DFT results

BaGe2S5 [Fd-3m] | r2SCAN+rVV10 | nearest-neighbour Ge–S distance 2.15 angstrom | nearest-neighbour Ba–S distance 3.23 angstrom
NiPtBi [P-3m1] | r2SCAN+rVV10 | closest Ni–Ni contact distance 2.35 angstrom | nearest-neighbour Ni–Pt distance 2.62 angstrom | nearest-neighbour Pt–Bi distance 2.72 angstrom
Sr3Cr2O8 [No. 166] | DFT (r2SCAN) | nearest-neighbour Cr–O distance 1.68 angstrom | nearest-neighbour Sr–O distance 2.42 angstrom
B1 ScP | DFT (r2SCAN) | nearest-neighbour Sc–P distance 2.66 angstrom
BaSrNiZn [No. 160] | r2SCAN+rVV10 | nearest-neighbour Ni–Zn distance 2.48 angstrom | nearest-neighbour Sr–Zn distance 3.18 angstrom | nearest-neighbour Ba–Ni distance 3.27 angstrom
SrCaNiGa [No. 160] | r2SCAN+rVV10 | nearest-neighbour Ni–Ga distance 2.41 angstrom | nearest-neighbour Ca–Ga distance 3.05 angstrom | nearest-neighbour Sr–Ni distance 3.20 angstrom
NpGeI6 [No. 12] | r2SCAN+rVV10 | nearest-neighbour Np–I distance 2.97 angstrom | nearest-neighbour Ge–I distance 2.98 angstrom
ilmenite-type MgGeO3 [R-3] | DFT (r2SCAN) | nearest-neighbour Ge–O distance 1.86 angstrom | nearest-neighbour Mg–O distance 2.02 angstrom
Pb2CdO2I2 [No. 12] | r2SCAN+rVV10 | nearest-neighbour Cd–O distance 2.17 angstrom | nearest-neighbour Pb–O distance 2.29 angstrom | nearest-neighbour Cd–I distance 3.07 angstrom
AgAu2GeS4 [No. 23] | r2SCAN+rVV10 | nearest-neighbour Ge–S distance 2.24 angstrom | nearest-neighbour Au–S distance 2.33 angstrom | nearest-neighbour Ag–S distance 2.55 angstrom
GdAlO3 [R-3c] | DFT (r2SCAN) | nearest-neighbour Al–O distance 1.89 angstrom | nearest-neighbour Gd–O distance 2.30 angstrom
Bi6ZnO7(PO4)2 [No. 5] | DFT (r2SCAN) | nearest-neighbour P–O distance 1.52 angstrom | nearest-neighbour Zn–O distance 1.87 angstrom | nearest-neighbour Bi–O distance 2.12 angstrom